DFT results

formula; system; method; remark; core-level F 1s binding energy (from the vacuum level of the adsorbate-free surface, calibrated to one measured line) [eV]
amorphous InGaZnO4 bearing 6.9 OH groups per square nanometer; "F atom (bonded to In of the surface; F-surface In 2.09 Å) of reacted ClF3 (split into ClF2O (with O from the slab, on In) and F (on In)), coverage 0.86 × 10¹⁴ cm⁻²"; HSE06 ΔSCF on r2SCAN+rVV10 geometries; "its lab check passed, but had no case like this; one small patch, and a learned potential made the glass; the surface is metastable, as it has a lower form; other products may be lower"; 687.72